Simulation summary

compound	system	theory	remark	result
Ge_i in amorphous Cu₅₀Zr₅₀	starting positions at the largest voids, after relaxation, mean over sites	r²SCAN	a learned potential made the glass	Bader effective charge of Ge at the easiest hop's saddle, positive for electron loss -1.26 e; Bader volume of Ge at the saddle point of the lowest-barrier hop 21.2 Å^3; Ge magnetic moment at the saddle point of the easiest hop 0 μB; closest-atom distance from Ge at the transition state of the lowest-barrier diffusion hop 2.42 angstrom
buckled-dimer Si₀.₅Ge₀.₅(100)p(2×2) surface without adsorbates	surface Ge atom (bonded to 2 Si and Ge, and to Al of the adsorbate; 0.4 Å below the adsorbate-free surface's top heavy atom) beside reacted AlMe2Cl (split into CH3AlCl (on Ge and Si) and CH3 (on Si)), adsorption density 0.82 nm⁻²	r2SCAN on r2SCAN+rVV10 geometries	one random arrangement of the alloy; other products may be lower	Bader charge on Ge in the ground state -0.78 e; Bader charge of Ge with the core hole (hole charge included) -1.12 e
Ge(100)-(2×1):H with H–Ge–Ge–H dimers	surface Ge atom (bonded to H and 2 Ge, and to O of the adsorbate; 0.1 Å above the adsorbate-free surface's top heavy atom; one of 2 alike) beside reacted O2 (inserted into a surface Ge-Ge bond), adsorption density 0.78 nm⁻²	r2SCAN on r2SCAN+rVV10 geometries	other products may be lower	Bader charge on Ge in the ground state 0.90 e; Bader charge of Ge with the core hole (hole charge included) 0.76 e